First-principles data

formula  case  functional  remark  result
amorphous SiO2 after drying, with 1.4 free OH/nm² and exposed, strained Si centers  C atom (in C5H7O2; bonded to 3 H and C; C-C 1.49 Å) of reacted acetylacetone (enol) (split into C5H7O2 (on Si) and H (on O)), coverage 0.69 per nm²  r2SCAN+rVV10  one small patch, and a learned potential made the glass; the surface is metastable, as it has a lower form; other products may be lower  d_C-H 1.09 Å; perpendicular height above the outermost heavy atom of the adsorbate-free substrate -0.3 Å
clean W(110) surface  C atom (bonded to H and 2 C, and to 2 W of the surface; C-C 1.46 to 1.47 Å, C-surface W 2.43 to 2.45 Å; one of 2 alike) of intact adsorbed PhSH, coverage 0.88 per nm²  r2SCAN+rVV10  at best metastable, as a reacted form is lower  d_C-H 1.11 Å; perpendicular height above the outermost heavy atom of the adsorbate-free substrate 2.0 Å
surface-hydroxylated m-HfO2(-111) (2.3 OH_t and 2.3 OH_br per nm²)  C atom (in C9H17HfN2O3; bonded to H, 2 C and Hf; C-C 1.42 to 1.52 Å, C-Hf 2.43 Å; one of 2 alike) of the adsorbed product of the step O-Hf(C5H5)(NMe2)2* + O3 → O-Hf(NMe2)2(C5H5O3)* (earlier: HfCp(NMe2)3 binds at O-H and loses NMe2 as HNMe2), coverage 0.76 per nm²  r2SCAN+rVV10  the product may have lower forms  d_C-H 1.08 Å; perpendicular height above the outermost heavy atom of the adsorbate-free substrate 3.2 Å
OH-terminated amorphous Al2O3 (7.2 OH nm⁻²)  C atom (bonded to H and 2 C; C-C 1.38 to 1.43 Å; one of 4 alike) of intact adsorbed MgCp2, coverage 0.90 per nm²  r2SCAN+rVV10  one small patch, and a learned potential made the glass; the surface is metastable, as it has a lower form; partly dissociated, with a bond stretched by over 18%; a bond of the surface opens  d_C-H 1.08 Å; perpendicular height above the outermost heavy atom of the adsorbate-free substrate 1.8 Å
bare TiN (100) substrate  C atom (bonded to 3 H and C; one of 2 alike) of intact adsorbed tricarbonyl(2,3-dimethylbutadiene)ruthenium, coverage 0.86 per nm²  r2SCAN+rVV10  -  d_C-H 1.09 Å; d(C–C) 1.50 Å; perpendicular height above the outermost heavy atom of the adsorbate-free substrate 4.0 Å
(0001) face of wurtzite-structure ZnO after hydroxylation, carrying 5.6 OH bridges per nm²  C atom (in C2H5O3Zn; bonded to 2 H, C and Zn) of the adsorbed product of the step O-ZnEt* + O3 → O-Zn(CH2CH2-OOOH)* (earlier: ZnEt2 binds at O-H and loses Et as C2H6), coverage 0.92 per nm²  r2SCAN+rVV10  the slab has an unscreened polarization field; the product may have lower forms  d_C-H 1.09 Å; d(C–C) 1.51 Å; d_C-Zn 1.96 Å; perpendicular height above the outermost heavy atom of the adsorbate-free substrate 3.0 Å
clean Ir(111) surface  C atom (in C5H5Ru; bonded to H, 2 C and Ru; one of 5 alike) of the adsorbed product of the step RuCp2 → Ru(C5H5)* + C5H5*, coverage 0.98 per nm²  r2SCAN+rVV10  the product may have lower forms  d_C-H 1.08 Å; length of the shortest carbon–carbon bond 1.42 Å; upper end of the C–C bond-length range 1.43 Å; d_C-Ru 2.23 Å; perpendicular height above the outermost heavy atom of the adsorbate-free substrate 3.8 Å
bare RuAl (110) substrate  C atom (bonded to 2 H, C and S) of intact adsorbed EtSH, coverage 1.00 per nm²  r2SCAN+rVV10  at best metastable, as a reacted form is lower  d_C-H 1.09 Å; d(C–C) 1.51 Å; d_C-S 1.84 Å; perpendicular height above the outermost heavy atom of the adsorbate-free substrate 3.3 Å
Si0.5Ge0.5(100)-(2×1), with one H on each dimer atom  C atom (in C2H5O2; bonded to H, 2 O and C) of reacted acetic acid (turned into C2H5O2 (with H from the slab, on Si)), coverage 0.82 per nm²  r2SCAN+rVV10  one random arrangement of the alloy; other products may be lower  d_C-H 1.10 Å; C-O bond length (min) 1.41 Å; maximum bond distance r_max(C–O) 1.42 Å; d(C–C) 1.51 Å; perpendicular height above the outermost heavy atom of the adsorbate-free substrate 1.8 Å
Ru(0001), with a full layer of H in fcc hollows  C atom (in C3H7O; bonded to 3 H and C; one of 2 alike) of reacted acetone (turned into C3H7O (with H from the slab, on Ru)), coverage 0.99 per nm²  r2SCAN+rVV10  other products may be lower  d_C-H 1.09 Å; d(C–C) 1.51 Å; perpendicular height above the outermost heavy atom of the adsorbate-free substrate 3.5 Å
CoSi2(111) (bare, Si-Co-Si termination)  C atom (in CH3Cl2Si; bonded to 3 H and Si) of reacted SiMeCl3 (split into CH3Cl2Si (on Co and Si) and Cl (on Co and Si)), coverage 0.91 per nm²  r2SCAN+rVV10  other products may be lower  d_C-H 1.09 Å; d_C-Si 1.86 Å; perpendicular height above the outermost heavy atom of the adsorbate-free substrate 3.1 Å
Cl-terminated Si(100)-(2×1) (one Cl per dimer atom)  C atom (in C6H10; bonded to 2 H and 2 C; one of 2 alike) of reacted 3-hexyne (turned into C6H10Cl (with Cl from the slab, on Si)), coverage 0.85 per nm²  r2SCAN+rVV10  other products may be lower  d_C-H 1.09 Å; length of the shortest carbon–carbon bond 1.52 Å; upper end of the C–C bond-length range 1.53 Å; perpendicular height above the outermost heavy atom of the adsorbate-free substrate 1.0 Å
clean Mo(110) surface  C atom (bonded to H and 2 C, and to Mo of the surface; one of 2 alike) of intact adsorbed HfCp2Me2, coverage 0.89 per nm²  r2SCAN+rVV10  partly dissociated, with a bond stretched by over 18%; at best metastable, as a reacted form is lower  d_C-H 1.08 Å; length of the shortest carbon–carbon bond 1.39 Å; upper end of the C–C bond-length range 1.48 Å; C–Mo bond length to the surface 2.46 Å; perpendicular height above the outermost heavy atom of the adsorbate-free substrate 2.5 Å
bare Rh(111)  C atom (bonded to H and 2 O) of intact adsorbed HCOOH, coverage 1.01 per nm²  r2SCAN+rVV10  at best metastable, as a reacted form is lower  d_C-H 1.09 Å; C-O bond length (min) 1.23 Å; maximum bond distance r_max(C–O) 1.30 Å; perpendicular height above the outermost heavy atom of the adsorbate-free substrate 3.1 Å
gaseous pentamethylcyclopentadiene (C5Me5H)  C atom (bonded to 3 H and C; C-C 1.53 Å), isolated molecule  r2SCAN+rVV10  -  d_C-H 1.09 Å
gaseous diethyltellurium (TeEt2)  C atom (bonded to 2 H, C and Te; one of 2 alike), isolated molecule  r2SCAN+rVV10  -  d_C-H 1.09 Å; d(C–C) 1.52 Å; d_C-Te 2.16 Å